Calculated properties

[PBE+D3(BJ)] InTe [P63/mmc], freestanding sheet, 2 monolayers: cleaving energy = 0.3 J/m2
[PBE+D3(BJ)] Sb2Se2Te [R-3m], freestanding sheet, 2 monolayers: cleaving energy = 0.4 J/m2